| Formula | Space group | System | Method | Remark | Result | measured |
|---|---|---|---|---|---|---|
| ZnTe | Pmmn | In substituting for Zn (site 1 of 2), 1 in 12 | HSE | - | theoretical maximum gap around the Fermi energy 1.319 eV; theoretical gap between the highest occupied and lowest unoccupied levels 0.000 eV | undoped ZnTe (F-43m): band gap 2.26 eV (298 K) |
| CaMgLa2(110) slab | P4/mmm | 8.5 Å film | GGA-PBEsol | - | specific surface energy 0.76 J m⁻² | - |
| K2PtCl6-type Rb2HfCl6(111) slab | - | 5.8 Å film | HSE | - | theoretical energy band gap 5.71 eV | - |
| LiLa2FeO6 | R-3 | Ga_{Fe}, 1 in 4 | r²SCAN+rVV10 | not the ground state | substitution energy E_sub 2.52 eV | - |
| Mg3Rh2NiIn3 | P-62m | - | GGA-PBEsol | - | theoretical energy band gap 0.00 eV | - |
| TaMo2N3(10-10) slab | P-31m | 4.3 Å film | HSEsol | - | E_vac − EF 3.96 eV | - |
| Nb2TiC3 | C2/m | neutral v_{C} (site 1 of 2), 36-atom cell, from the pure elements | HSE | doubtful: it includes the strain energy of another functional's geometry | energy of formation 0.09 eV | - |
| Nb3Se5 | P1 | S substituting for Se (site 4 of 10), 1 in 30 | BLYP | doubtful: it includes the strain energy of another functional's geometry | substitution energy E_sub -0.36 eV | - |
| 3R-ScCuO2 | - | La_{Sc}, 1 in 13 | r²SCAN | - | lattice constant a 3.265 Å; cell parameter along the c axis 17.01 Å; average of the 6 shortest interatomic distances from the doping site 2.376 Å; relative change in mean atomic volume 2.986 % | - |
| MgAs2O6 | P-31m | neutral O vacancy, 27-atom cell, from the pure elements | WC | doubtful: it includes the strain energy of another functional's geometry | energy of formation 3.37 eV | - |
| IrCo5Al6 | C2/m | Ni_{Co} (site 1 of 3), 1 in 15 | MACE-MPA-0 (machine-learned potential) | - | substitution energy E_sub -0.03 eV | - |
| RhPt8Al2(001) slab | C2/m | 17.7 Å film | HSE | - | theoretical energy band gap 0.00 eV | - |
| ScPS4 | - | neutral v_{S} (site 4 of 4) in a sheet, 36-atom cell | N12-SX | doubtful | valence band maximum below the vacuum level 6.68 eV | - |
| Sc4Co | I4/m | - | PET-OMat-S (machine-learned potential) | - | elastic modulus C11 68.10 GPa; elastic modulus C12 58.57 GPa; elastic modulus C13 42.47 GPa; elastic modulus C33 122.7 GPa; elastic modulus C44 31.36 GPa | - |
| ScAl2Si2(11-20) slab | P-3m1 | 10.3 Å film | HSE | doubtful: it includes the strain energy of another functional's geometry | specific surface energy 1.15 J m⁻² | - |
| IrNi5 | P-62m | (10-10) surface, 15.0 Å film | r²SCAN | - | net magnetization 0.78 μB per atom | - |
| La4Al3Ga | C2/m | - | r²SCAN | - | DOS within ~0.4 eV of EF 0.595 states/eV per atom; Voigt–Reuss–Hill shear modulus 34.83 GPa; E_Hill 86.26 GPa; excess enthalpy over a mechanical mixture of Cmcm LaAl and Cmcm LaGa 11.47 meV per atom; νH 0.238; longitudinal sound speed in the polycrystalline material 4.261 km s⁻¹ | - |
| 1T-PtS2 | P-3m1 | - | HSE | - | theoretical maximum gap around the Fermi energy 1.308 eV; theoretical gap between the highest occupied and lowest unoccupied levels 1.308 eV | band gap 0.95 eV (layer-type structure) |
| InAl2As2Sb | P3m1 | neutral v_{Sb} (next to 4 In), 48-atom cell | r²SCAN | - | mean radial shift ⟨Δr⟩ of the defect's first neighbours (negative if inward) -0.560 Å; maximum host-atom displacement 0.968 Å | - |
| Al4CO4 | Cmc21 | Cl substituting for C, 1 in 4 | PET-OMat-S (machine-learned potential) | - | substitution energy E_sub 2.69 eV | - |
| Co2AuAgSn4 | P2/m | neutral Co_{Sn} (next to 2 Ag, 1 Au, 3 Co and 3 Sn), 32-atom cell | r²SCAN | doubtful | largest atomic spin magnetic moment 2.139 μ_B | - |
| RbCdBiBr5Cl | P1 | - | r²SCAN | doubtful | mh* (harmonic average over directions) 5.630 m0 | - |
| B2 NiAl | Pm-3m | Bi substituting for Ni, 1 in 16 | r²SCAN | - | DOS within ~0.4 eV of EF 0.362 states/eV per atom | - |
| Dy2Pd2Cd | P4/mbm | - | DFT-LDA | - | net magnetization 1.88 μB per atom | - |
| MoSi2-type Au2Al | I4/mmm | Sn_{Al}, 1 in 16 | r²SCAN | - | substitution energy E_sub 1.35 eV | - |
| YZn2Ga2 | P4/nmm | neutral Ga_{Zn} (4-fold site), 30-atom cell, from the pure elements | r²SCAN | - | energy of formation 0.02 eV | - |
| CsRbNaYCl6 | F-43m | - | GGA-PBEsol | doubtful: the cell and its end members may not have kept one structure | excess enthalpy over a mechanical mixture of Fm-3m Cs2NaYCl6 and Fm-3m Rb2NaYCl6 0.310 meV per atom | - |
| TiNbMo2Al12 | I4/mmm | neutral v_{Mo}, 32-atom cell | HISS | - | DOS within ~0.4 eV of EF 0.172 states/eV per atom | - |
| Ti4SiC2S(11-20) slab | P-6m2 | 6.2 Å film | DFT-LDA | - | E_vac − EF 3.55 eV | - |
| Ti5Hf2C2N5 | C2/m | neutral v_{Ti} (site 2 of 3), 42-atom cell, from the pure elements | r²SCAN+SOC | doubtful: it includes the strain energy of another functional's geometry | energy of formation 3.93 eV | - |
| In3GaTe2Se2 | Pm | - | HSE06+D3 | doubtful: the cell may not be fully relaxed | theoretical Eg^dir 1.047 eV | - |
| C | Fd-3m | Cl_{C}, 1 in 54 | GGA-PBEsol | doubtful | total spin moment ms of the cell 0.332 μ_B; largest atomic spin magnetic moment 0.040 μ_B | - |